compound; case; method; remark; result
CsCl-structured NiAl(110) with a thin SiC capping layer made by melt-quenching; overlayer of 43 atoms/nm², configurational average (n = 2), 93 Å² surface supercell; PBEsol + Boltzmann transport; "the same calculation in r2SCAN missed its lab check on pure metals; a learned potential made the layer"; "1 - p (0 for a specular surface) 0.972; ⟨Δρ·d⟩ per surface, average over current directions, thick film 13.39 μΩ cm nm; one surface's contribution to (ρ − ρ0)d in a thick film with current along [001] 8.97 μΩ cm nm; one surface's contribution to (ρ − ρ0)d in a thick film with current along [1-10] 17.84 μΩ cm nm"
Al-terminated CsCl-type NiAl(100) roughened by a two-layer-high mound of about one monolayer of its own atoms; slab cell with in-plane area A = 131 Å^2; r2SCAN + Boltzmann transport; this method missed its lab check on pure metals; "1 - p (0 for a specular surface) 0.854; surface-scattering contribution to the resistivity–thickness product per surface, thick-film limit 9.71 μΩ cm nm"
fcc Cu(100) under a thin melt-quenched TiN layer; layer of 45 atoms per nm², mean of 2 samples, 102 Å² surface cell; LAK + Boltzmann transport; "the same calculation in r2SCAN missed its lab check; a learned potential made the layer; so thin a layer can crystallize, which makes the result depend on the cell"; "1 - p (0 for a specular surface) 0.980; surface-scattering contribution to the resistivity–thickness product per surface, thick-film limit 11.18 μΩ cm nm"
fcc Cu(100) roughened by a half-monolayer strip of its own atoms between two straight steps; steps about 12.6 Å apart, 64 Å² surface cell; r2SCAN + Boltzmann transport; this method missed its lab check; "1 - p (0 for a specular surface) 0.264; ⟨Δρ·d⟩ per surface, average over current directions, thick film 3.02 μΩ cm nm; Δρ∥·t per surface in the large-thickness limit (current parallel to the steps, along [011]) 1.36 μΩ cm nm; single-surface contribution to Δρ·d in a thick film with [01-1] current transverse to the steps 4.67 μΩ cm nm"
fcc Rh(100) with a flat, clean surface; primitive surface cell; r2SCAN + Boltzmann transport; this method missed its lab check; "1 - p (0 for a specular surface) 0.425; surface-scattering contribution to the resistivity–thickness product per surface, thick-film limit 2.83 μΩ cm nm; diffuse scattering fraction 1 - p before relaxation (0 for specular scattering) 0.435; thickness-normalised excess resistivity Δρ·d for one surface of a thick film, 100% diffuse scattering 6.66 μΩ cm nm"
D022 Al3Hf(112) with one adsorbed C atom per cell; slab cell with in-plane area A = 116 Å^2; PBEsol + Boltzmann transport; the same calculation in r2SCAN missed its lab check on pure metals; "1 - p (0 for a specular surface) 0.905; ⟨Δρ·d⟩ per surface, average over current directions, thick film 23.93 μΩ cm nm; one surface's contribution to (ρ − ρ0)d in a thick film with current along [11-1] 30.32 μΩ cm nm; one surface's contribution to (ρ − ρ0)d in a thick film with current along [1-10] 17.57 μΩ cm nm; per-defect diffuse scattering cross section 22.3 Å²; defect contribution to resistivity times film thickness, relative to the clean surface and normalized to 1 defect/nm² 5.89 μΩ cm nm"
C adatom on bcc W(110), one per surface cell; slab cell with in-plane area A = 114 Å^2; LAK + Boltzmann transport; the same calculation in r2SCAN missed its lab check; "1 - p (0 for a specular surface) 0.322; ⟨Δρ·d⟩ per surface, average over current directions, thick film 5.25 μΩ cm nm; one surface's contribution to (ρ − ρ0)d in a thick film with current along [001] 6.83 μΩ cm nm; one surface's contribution to (ρ − ρ0)d in a thick film with current along [1-10] 3.66 μΩ cm nm; per-defect diffuse scattering cross section 33.4 Å²; defect contribution to resistivity times film thickness, relative to the clean surface and normalized to 1 defect/nm² 5.45 μΩ cm nm"
Al-terminated θ-CuAl2(100) with 7.8 O atoms per nm², deposited at random and annealed; sample mean, N = 2, first interlayer spacing as cut 1.09 Å to the next (Al) layer, 115 Å² per surface cell; r2SCAN + Boltzmann transport; "this method missed its lab check on pure metals; the bare face reconstructs in this cell"; "1 - p (0 for a specular surface) 0.807; ⟨Δρ·d⟩ per surface, average over current directions, thick film 11.76 μΩ cm nm; one surface's contribution to (ρ − ρ0)d in a thick film with current along [001] 10.44 μΩ cm nm; one surface's contribution to (ρ − ρ0)d in a thick film with current along [010] 13.09 μΩ cm nm"
bcc W(110) capped with a thin melt-quenched TaN layer; overlayer of 44 atoms/nm², configurational average (n = 2), 114 Å² surface supercell; PBEsol + Boltzmann transport; "the same calculation in r2SCAN missed its lab check; a learned potential made the layer"; "1 - p (0 for a specular surface) 0.686; ⟨Δρ·d⟩ per surface, average over current directions, thick film 9.22 μΩ cm nm; one surface's contribution to (ρ − ρ0)d in a thick film with current along [001] 11.10 μΩ cm nm; one surface's contribution to (ρ − ρ0)d in a thick film with current along [1-10] 7.33 μΩ cm nm"
Si-terminated MnP-type NiSi(001) roughened by a half-monolayer strip of its own atoms between two straight steps; cut with its top layer 0.59 Å above the next (Ni) layer, steps about 15.3 Å apart, 103 Å² surface cell; PBEsol + Boltzmann transport; "the same calculation in r2SCAN missed its lab check on pure metals; the bare face reconstructs in a wider cell"; "1 - p (0 for a specular surface) 0.409; ⟨Δρ·d⟩ per surface, average over current directions, thick film 7.10 μΩ cm nm; Δρ∥·t per surface in the large-thickness limit (current parallel to the steps, along [010]) 7.73 μΩ cm nm; single-surface contribution to Δρ·d in a thick film with [100] current transverse to the steps 6.49 μΩ cm nm"
Si-terminated C54 TiSi2(010) with one adsorbed C atom per cell; cut with its top layer 0.72 Å above the next (Ti) layer, 163 Å² surface cell, with a the shortest axis and c the longest; PBEsol + Boltzmann transport; "the same calculation in r2SCAN missed its lab check on pure metals; the bare face reconstructs in this cell"; "1 - p (0 for a specular surface) 0.711; ⟨Δρ·d⟩ per surface, average over current directions, thick film 13.78 μΩ cm nm; one surface's contribution to (ρ − ρ0)d in a thick film with current along [100] 13.08 μΩ cm nm; one surface's contribution to (ρ − ρ0)d in a thick film with current along [001] 14.50 μΩ cm nm; per-defect diffuse scattering cross section 47.1 Å²; defect contribution to resistivity times film thickness, relative to the clean surface and normalized to 1 defect/nm² 9.13 μΩ cm nm"
(110) surface of CsCl-type IrAl after random deposition of 7.9 N atoms per nm² and annealing; arithmetic mean, n = 2 samples, simulation cell 101 Å² in area; PBEsol + Boltzmann transport; "the same calculation in r2SCAN missed its lab check on pure metals; a wider cell would probably scatter more"; "1 - p (0 for a specular surface) 0.551; ⟨Δρ·d⟩ per surface, average over current directions, thick film 22.49 μΩ cm nm; one surface's contribution to (ρ − ρ0)d in a thick film with current along [001] 19.06 μΩ cm nm; one surface's contribution to (ρ − ρ0)d in a thick film with current along [1-10] 25.79 μΩ cm nm"
hcp Ru(10-10) with one adsorbed Ru atom per cell; termination with d₁₂ = 0.78 Å as cut, surface area per cell 92 Å²; r2SCAN + Boltzmann transport; this method missed its lab check; "1 - p (0 for a specular surface) 0.666; ⟨Δρ·d⟩ per surface, average over current directions, thick film 4.50 μΩ cm nm; one surface's contribution to (ρ − ρ0)d in a thick film with current along [1-210] 5.57 μΩ cm nm; one surface's contribution to (ρ − ρ0)d in a thick film with current along [0001] 3.42 μΩ cm nm; per-defect diffuse scattering cross section 19.5 Å²; defect contribution to resistivity times film thickness, relative to the clean surface and normalized to 1 defect/nm² 1.32 μΩ cm nm"
Pd/Si-terminated Fe2P-type Pd2Si(0001) under a thin melt-quenched TiN layer; layer of 44 atoms per nm², mean of 2 samples, cut with its top layer 1.75 Å above the next (Pd/Si) layer, termination variant 1, 145 Å² surface cell; LAK + Boltzmann transport; "the same calculation in r2SCAN missed its lab check on pure metals; a learned potential made the layer; so thin a layer can crystallize, which makes the result depend on the cell"; "1 - p (0 for a specular surface) 0.811; surface-scattering contribution to the resistivity–thickness product per surface, thick-film limit 38.98 μΩ cm nm"
H adatom on bcc Mo(211), one per surface cell; slab cell with in-plane area A = 146 Å^2; r2SCAN + Boltzmann transport; this method missed its lab check; "1 - p (0 for a specular surface) 0.449; ⟨Δρ·d⟩ per surface, average over current directions, thick film 5.15 μΩ cm nm; one surface's contribution to (ρ − ρ0)d in a thick film with current along [1-1-1] 4.29 μΩ cm nm; one surface's contribution to (ρ − ρ0)d in a thick film with current along [01-1] 6.02 μΩ cm nm; per-defect diffuse scattering cross section 9.6 Å²; defect contribution to resistivity times film thickness, relative to the clean surface and normalized to 1 defect/nm² 1.11 μΩ cm nm"
TiN/Al(111) interface with fcc Al and a thin melt-quenched TiN layer; overlayer of 43 atoms/nm², configurational average (n = 2), 111 Å² surface supercell; PBEsol + Boltzmann transport; "the same calculation in r2SCAN missed its lab check; a learned potential made the layer; so thin a layer can crystallize, which makes the result depend on the cell"; "1 - p (0 for a specular surface) 0.953; surface-scattering contribution to the resistivity–thickness product per surface, thick-film limit 8.51 μΩ cm nm"
MnP-type RhSi(010) roughened by a half-monolayer strip of its own atoms between two straight steps; terraces ~12.8 Å wide, 142 Å² lateral cell; PBEsol + Boltzmann transport; the same calculation in r2SCAN missed its lab check on pure metals; "1 - p (0 for a specular surface) 0.854; ⟨Δρ·d⟩ per surface, average over current directions, thick film 163.71 μΩ cm nm; Δρ∥·t per surface in the large-thickness limit (current parallel to the steps, along [100]) 277.17 μΩ cm nm; single-surface contribution to Δρ·d in a thick film with [001] current transverse to the steps 49.78 μΩ cm nm"
N/Ir(100) (fcc) with one N adatom per cell; slab cell with in-plane area A = 118 Å^2; PBEsol + Boltzmann transport; the same calculation in r2SCAN missed its lab check; "1 - p (0 for a specular surface) 0.440; surface-scattering contribution to the resistivity–thickness product per surface, thick-film limit 3.23 μΩ cm nm; per-defect diffuse scattering cross section 21.0 Å²; defect contribution to resistivity times film thickness, relative to the clean surface and normalized to 1 defect/nm² 1.54 μΩ cm nm"
bare, smooth C49-HfSi2 (010) facet ending in a silicon layer; (Hf) subsurface layer 2.10 Å below the top layer as cut, p(1×1) cell; r2SCAN + Boltzmann transport; this method missed its lab check on pure metals; "1 - p (0 for a specular surface) 0.044; ⟨Δρ·d⟩ per surface, average over current directions, thick film 0.99 μΩ cm nm; one surface's contribution to (ρ − ρ0)d in a thick film with current along [001] 0.12 μΩ cm nm; one surface's contribution to (ρ − ρ0)d in a thick film with current along [100] 1.87 μΩ cm nm; diffuse scattering fraction 1 - p before relaxation (0 for specular scattering) 0.032; thickness-normalised excess resistivity Δρ·d for one surface of a thick film, 100% diffuse scattering 22.67 μΩ cm nm"
one titanium atom per cell adsorbed on Si-terminated fluorite CoSi2(111); slab cut with (Co) as the second layer, 0.77 Å beneath the top one, surface area per cell 147 Å²; PBEsol + Boltzmann transport; the same calculation in r2SCAN missed its lab check on pure metals; "1 - p (0 for a specular surface) 0.603; surface-scattering contribution to the resistivity–thickness product per surface, thick-film limit 11.20 μΩ cm nm; per-defect diffuse scattering cross section 39.4 Å²; defect contribution to resistivity times film thickness, relative to the clean surface and normalized to 1 defect/nm² 7.33 μΩ cm nm"
bcc Mo(100) under a thin melt-quenched Ru layer; overlayer of 30 atoms/nm², configurational average (n = 2), 159 Å² surface supercell; LAK + Boltzmann transport; "the same calculation in r2SCAN missed its lab check; a learned potential made the layer; the bare face reconstructs in this cell; so thin a layer can crystallize, which makes the result depend on the cell"; "1 - p (0 for a specular surface) 0.864; surface-scattering contribution to the resistivity–thickness product per surface, thick-film limit 11.62 μΩ cm nm"
CsCl-type OsAl(110) with one adsorbed O atom per cell; 102 Å² surface cell; PBEsol + SOC + Boltzmann transport; "the same calculation in r2SCAN missed its lab check on pure metals; the bare face reconstructs in this cell"; "1 - p (0 for a specular surface) 0.639; ⟨Δρ·d⟩ per surface, average over current directions, thick film 7.43 μΩ cm nm; one surface's contribution to (ρ − ρ0)d in a thick film with current along [001] 4.99 μΩ cm nm; one surface's contribution to (ρ − ρ0)d in a thick film with current along [1-10] 9.85 μΩ cm nm; per-defect diffuse scattering cross section 16.8 Å²; defect contribution to resistivity times film thickness, relative to the clean surface and normalized to 1 defect/nm² 1.95 μΩ cm nm"
bare, step-free R-3c Al5Mo(0001) surface with Al as the terminating layer; primitive surface unit cell; LAK + Boltzmann transport; the same calculation in r2SCAN missed its lab check on pure metals; "1 - p (0 for a specular surface) 0.432; surface-scattering contribution to the resistivity–thickness product per surface, thick-film limit 20.44 μΩ cm nm; diffuse scattering fraction 1 - p before relaxation (0 for specular scattering) 0.447; thickness-normalised excess resistivity Δρ·d for one surface of a thick film, 100% diffuse scattering 47.32 μΩ cm nm"
bcc Mo(100) under a thin melt-quenched Al2O3 layer; layer of 50 atoms per nm², mean of 2 samples, 159 Å² surface cell; LAK + Boltzmann transport; "the same calculation in r2SCAN missed its lab check; a learned potential made the layer; the bare face reconstructs in this cell"; "1 - p (0 for a specular surface) 0.850; surface-scattering contribution to the resistivity–thickness product per surface, thick-film limit 11.43 μΩ cm nm"
D019 Al3Y(0001) with one adsorbed H atom per cell; slab cell with in-plane area A = 137 Å^2; LAK + Boltzmann transport; the same calculation in r2SCAN missed its lab check on pure metals; "1 - p (0 for a specular surface) 0.479; surface-scattering contribution to the resistivity–thickness product per surface, thick-film limit 27.44 μΩ cm nm; per-defect diffuse scattering cross section 21.7 Å²; defect contribution to resistivity times film thickness, relative to the clean surface and normalized to 1 defect/nm² 12.45 μΩ cm nm"
bcc W(110) under a thin melt-quenched SiOCH layer; layer of 51 atoms per nm², mean of 2 samples, 114 Å² surface cell; LAK + Boltzmann transport; "the same calculation in r2SCAN missed its lab check; a learned potential made the layer"; "1 - p (0 for a specular surface) 0.657; ⟨Δρ·d⟩ per surface, average over current directions, thick film 10.73 μΩ cm nm; one surface's contribution to (ρ − ρ0)d in a thick film with current along [001] 14.38 μΩ cm nm; one surface's contribution to (ρ − ρ0)d in a thick film with current along [1-10] 7.06 μΩ cm nm"
F/Al(111) (fcc) with one F adatom per cell; slab cell with in-plane area A = 111 Å^2; r2SCAN + Boltzmann transport; this method missed its lab check; "1 - p (0 for a specular surface) 0.494; surface-scattering contribution to the resistivity–thickness product per surface, thick-film limit 4.67 μΩ cm nm; per-defect diffuse scattering cross section 1.9 Å²; defect contribution to resistivity times film thickness, relative to the clean surface and normalized to 1 defect/nm² 0.18 μΩ cm nm"
Mo-terminated A15 Mo3Al(100) with a flat, clean surface; primitive surface unit cell; r2SCAN + Boltzmann transport; this method missed its lab check on pure metals; "1 - p (0 for a specular surface) 0.037; ⟨Δρ·d⟩ per surface, average over current directions, thick film 1.30 μΩ cm nm; surface-scattering resistivity × thickness per surface of a thick film, for transport along the more conductive of two perpendicular surface axes 1.02 μΩ cm nm; surface-scattering resistivity contribution times thickness, per surface of a thick film, with current along the more resistive of two perpendicular in-plane directions 1.58 μΩ cm nm; diffuse scattering fraction 1 - p before relaxation (0 for specular scattering) 0.042; thickness-normalised excess resistivity Δρ·d for one surface of a thick film, 100% diffuse scattering 34.88 μΩ cm nm"
L12 Al3Lu(111) with 8.3 O atoms per nm², deposited at random and annealed; arithmetic mean, n = 2 samples, simulation cell 120 Å² in area; r2SCAN + Boltzmann transport; this method missed its lab check on pure metals; "1 - p (0 for a specular surface) 0.831; surface-scattering contribution to the resistivity–thickness product per surface, thick-film limit 18.25 μΩ cm nm"
bcc Mo(211) under a thin melt-quenched TaN layer; layer of 44 atoms per nm², mean of 2 samples, 146 Å² surface cell; PBEsol + Boltzmann transport; "the same calculation in r2SCAN missed its lab check; a learned potential made the layer"; "1 - p (0 for a specular surface) 0.782; ⟨Δρ·d⟩ per surface, average over current directions, thick film 8.71 μΩ cm nm; one surface's contribution to (ρ − ρ0)d in a thick film with current along [1-1-1] 7.97 μΩ cm nm; one surface's contribution to (ρ − ρ0)d in a thick film with current along [01-1] 9.46 μΩ cm nm"
fluorite-structured AuAl2(110) with one oxygen adatom in each surface cell; slab cell with in-plane area A = 153 Å^2; r2SCAN + Boltzmann transport; "this method missed its lab check on pure metals; the bare face reconstructs in this cell"; "1 - p (0 for a specular surface) 0.456; ⟨Δρ·d⟩ per surface, average over current directions, thick film 8.10 μΩ cm nm; one surface's contribution to (ρ − ρ0)d in a thick film with current along [1-10] 7.35 μΩ cm nm; one surface's contribution to (ρ − ρ0)d in a thick film with current along [001] 8.84 μΩ cm nm; per-defect diffuse scattering cross section 26.4 Å²; defect contribution to resistivity times film thickness, relative to the clean surface and normalized to 1 defect/nm² 4.69 μΩ cm nm"
Zr-terminated CuAl2-type Zr2Si(101) with a flat, clean surface; cut with its top layer 0.38 Å above the next (Si) layer, primitive surface cell; PBEsol + Boltzmann transport; the same calculation in r2SCAN missed its lab check on pure metals; "1 - p (0 for a specular surface) 0.690; ⟨Δρ·d⟩ per surface, average over current directions, thick film 35.15 μΩ cm nm; one surface's contribution to (ρ − ρ0)d in a thick film with current along [010] 25.44 μΩ cm nm; one surface's contribution to (ρ − ρ0)d in a thick film with current along [10-1] 44.71 μΩ cm nm; diffuse scattering fraction 1 - p before relaxation (0 for specular scattering) 0.697; thickness-normalised excess resistivity Δρ·d for one surface of a thick film, 100% diffuse scattering 50.98 μΩ cm nm"